Simulation summary

We ran HSE06 on interstitial H near the interface of pseudomorphic Al0.25Ga0.75N on GaN(0001) (2.5 Å into the Al0.25Ga0.75N from interface 1, the Ga face, (0001), of GaN against Al0.25Ga0.75N, bonded to 1 N at charge +1, bonded to 3 Ga at charge -1) (remark: one site in one model; one charge is only metastable; this method missed its lab check) and found that its +1/0 CTL relative to the GaN VBM is 3.57 eV, its distance below the GaN CBM of the Fermi level at which charge states +1 and 0 have equal formation energy is -0.36 eV, its +1/0 CTL relative to the Al₀.₂₅Ga₀.₇₅N VBM is 3.77 eV and its distance below the Al₀.₂₅Ga₀.₇₅N CBM of the Fermi level at which charge states +1 and 0 have equal formation energy is -0.05 eV. We ran LAK on r²SCAN geometries on an In atom (bonded to 5 O; 3.51 Å from the defect) at an O vacancy holding one H (charge -1; as H on metal; the missing O was bonded to 3 In; nearest metals Ga at 1.6 Å, In at 2.1 Å, In at 2.1 Å, In at 2.2 Å and In at 3.9 Å) in amorphous In-Ga-Zn oxide (In:Ga:Zn = 10:1:1) (remark: such values missed their lab check, which had only other elements; a learned potential made the glass; it may ionize in a larger cell; metals trap two of the electrons, and in HSE06 such forms are almost never as stable as charge +1) and found that its quadrupole coupling constant C_Q of ¹¹⁵In is 184 MHz. We ran HSE06-D3//r²SCAN+rVV10 on SF₄ adsorbed on hydroxylated m-ZrO₂(1̄11), 4.5 bridging OH nm⁻² (non-dissociative adsorption, θ = 0.75 nm⁻²) (remark: not checked against measurements; at best metastable, as a reacted form is lower in r2SCAN+rVV10) and found that its adsorption energy, defined as E(adsorbate/surface) − E(surface) − E(free adsorbate) is -0.84 eV. When a single Ru adatom on Cu(100) with Ir in a quarter of its top layer is calculated with r²SCAN+rVV10 (remark: the added element's arrangement is assumed), the shortest distance to an Cu atom at the transition state of the lowest-barrier hop is 2.29 Å, the hTS of the easiest hop (zero at the clean surface's outermost atom) is 1.55 Å, the Bader charge at the transition state of the lowest-barrier hop is 0.20 e and the absolute Hirshfeld spin moment of the adatom at the saddle point of the easiest hop is 2.48 μ_B. When a surface Si atom (bonded to 3 Si, and to Cl of the adsorbate; 0.3 Å below the adsorbate-free surface's top heavy atom) beside reacted SiMe2Cl2 (split into C2H6ClSi (on Si) and Cl (on Si)) on clean Si(100)-p(2×2) with buckled dimers (surface coverage 0.85 nm⁻²) is calculated with r²SCAN ΔSCF on r²SCAN+rVV10 geometries (remark: its lab check passed, but had no case like this; other products may be lower), the binding energy Eb of the silicon 2p3/2 level with respect to the vacuum level of the surface without adsorbates (calibrated to one measured line) is 105.11 eV, the Si 2p3/2 CLS relative to the substrate component is 0.86 eV, the initial-state Si 2p3/2 chemical shift referenced to the substrate signal is 0.65 eV and the final-state component of the Si 2p3/2 CLS (referenced to the substrate line) is 0.21 eV. We ran r²SCAN on a defect pair of carbon incorporated on the silicon sublattice and fluorine incorporated on the oxygen sublattice in quartz (SiO₂) (P3₂21) (charge -1, C1 symmetry, local vibrational mode: the 3rd highest of 3, in a phonon gap) and found that its fraction of the mode's kinetic energy on one O atom 1.46 Å from the defect C atom is 0.38, its mode kinetic energy fraction on the defect C is 0.25, its fraction of the mode's kinetic energy on a nearby Si atom is 0.22, its fraction of the mode's kinetic energy on one O atom 1.42 Å from the defect C atom is 0.03, its fraction of the mode's kinetic energy on one O atom 1.40 Å from the defect C atom is 0.02 and its inclination to the c axis of the motion of the carbon atom in the defect is 51 degrees. When WO₂Br₂* → WO₂Br* + Br* on W(110) is calculated with optB88-vdW//rev-vdW-DF2 (remark: this method puts whole depositions too far uphill; a bond is so stretched that an adsorbate may be little more than its pieces), the reaction energy with each species adsorbed separately is -0.24 eV. When a stack of α-In2Se3 (fourfold side down), α-In2Se3 (fourfold side up) and α-In2Se3 (fourfold side down) (bottom to top) in AbBcA BcAaB AbBcA stacking (sites labeled bottom to top, uppercase for anions and lowercase for cations) is calculated with r²SCAN+rVV10 (remark: not checked against measurements), the interlayer distance between the facing atomic planes of layers 1 and 2 from the bottom is 3.019 Å and the interlayer distance between the facing atomic planes of layers 2 and 3 from the bottom is 3.172 Å. When a single Mo adatom on Mo(110) with Ni in a quarter of its top layer is calculated with RPBE (remark: not checked against measurements; the added element's arrangement is assumed), the lowest hopping diffusion barrier is 0.871 eV and the surface exchange barrier is 1.149 eV. We ran r²SCAN+rVV10//rev-vdW-DF2 on the reaction Mo(N(CH3)2)4* → Mo(CH3NCH2)(N(CH3)2)3* + H* on Mo/N-terminated β-Mo2N(001) (remark: this method puts whole depositions too far uphill; may include the slab's own magnetism) and found that its reaction energy with each species adsorbed separately is -0.27 eV. We ran RPBE//rev-vdW-DF2 on an adlayer of CHC on Ru(0001) (1.02 nm² cell) and found that its mean reaction energy per adsorbate for forming the adlayer from CH₄(g) and H₂(g), at 7.9 nm⁻² is 3.41 eV. When the reaction [Hg(NH₃)₅]²⁺ + NH₃ ⇌ [Hg(NH₃)₆]²⁺ in aqueous solution is calculated with ωB97M-V/SMD//B3LYP-D4 with 12 explicit outer waters (remark: this method missed its lab check; the method's mean absolute error on like measurements is 1.8 log units), the log10 K_assoc at T = 25 °C is -2.0 and the standard Gibbs free energy change for the reaction at 25 °C is 11.6 kJ mol⁻¹. We ran r²SCAN ΔSCF on r²SCAN+rVV10 geometries on a surface Al atom (bonded to 3 O, and to O of the adsorbate; 0.3 Å above the adsorbate-free surface's top heavy atom) beside intact adsorbed EtCOOH on clean (0001)-oriented α-Al₂O₃ surface (surface coverage 0.73 nm⁻²) (remark: at best metastable, as a reacted form is lower) and found that its Al 2p3/2 CLS relative to the substrate component is -0.13 eV, its initial-state Al 2p3/2 chemical shift referenced to the substrate signal is -0.57 eV and its final-state component of the Al 2p3/2 CLS (referenced to the substrate line) is 0.44 eV. When gadolinium- and titanium-doped Pca2_1 Hf₀.₅Zr₀.₅O₂ with the two dopants on 12.5% and 6.25% of the cation sites respectively and 3.12% of the O sites vacant for charge compensation (fully relaxed Hf₁₃Zr₁₃Gd₄Ti₂O₆₂ supercell, one special quasi-random structure) is calculated with HSE06 (remark: not checked against measurements; the polar phase is strongly distorted), the isotropic aggregate bulk modulus, (KV + KR)/2 is 204 GPa and the Hill shear modulus, GH is 91 GPa. We ran r²SCAN+rVV10 on AsH3 adsorbed on bare amorphous InGaZnO4 (coverage 0.86 per nm², intact) (remark: one small patch, and a learned potential made the glass) and found that its shortest As_ads–Zn_surf bond distance is 2.49 Å and its largest change in arsenic-hydrogen bond length on adsorption is -0.023 Å. When adsorbed SiCl₄ on Ir(111) is calculated with rev-vdW-DF2 (remark: this method missed its lab check), the energy of adsorption (negative = exothermic) is -0.47 eV and the energy of formation from HCl(g), SiH₄(g) and H₂(g) is -3.63 eV.